{"compound": "LaMgPd2Zn", "space_group": "I-4m2", "system": "same cell size and shape as SrMgPd2Zn", "method": "AM05", "density of states within about 0.2 eV of the Fermi level [states/eV per atom]": 0.522}
{"compound": "LuTaN2O", "space_group": "Ima2", "method": "PBEsol", "bulk modulus [GPa]": 230}
{"compound": "TiNbAl", "space_group": "P6_3/mmc", "system": "+3.6% [11-20]/[1-100] shear strain", "method": "r²SCAN", "calculated band gap [eV]": 0.0}
{"compound": "Na3ZnF6", "space_group": "R3", "method": "SevenNet-l3i5 (machine-learned potential)", "remark": "without LO-TO splitting", "highest zone-center phonon [cm-1]": 382}